compound & system & functional & remark & quadrupole coupling C_Q of ¹¹⁵In [MHz] & field-gradient asymmetry η \\
\hline
amorphous phase of In-Ga-Zn-O with 3:1:1 cation stoichiometry & In atom (neighbours O at 2.09, 2.12, 2.14 and 2.21 Å; H at 1.75 Å; nearest metal Ga at 3.11 Å; 1.75 Å from the defect) at an O vacancy with one H 2.2 Å away (charge -1; as H on metal; the missing O was bonded to 4 In; the metals nearest to the vacant site are In at 1.8 Å, In at 2.0 Å, In at 2.4 Å, In at 2.6 Å and In at 3.7 Å) & HSE06 on r²SCAN geometries & such values missed their lab check, which had only other elements; a learned potential made the glass; it may ionize in a larger cell; metals trap two of the electrons, and in HSE06 such forms are almost never as stable as charge +1 & 293 & 0.81 \\